Computed values

In2AlGaN3Sb (#6) was studied in r2SCAN, where its average distance from Ga to its 2 nearest neighbors equals 2.022 Å and its average distance from Al to its 2 nearest neighbors equals 1.849 Å.
Within r2SCAN, Y4Ga3Si (Cm) is found to have an average distance from Ga to its 2 nearest neighbors of 2.571 Å and an average distance from Si to its 2 nearest neighbors of 2.549 Å.
Within r2SCAN, In2AlGaNSb3 (#25) is found to have an average distance from Ga to its 2 nearest neighbors of 2.271 Å.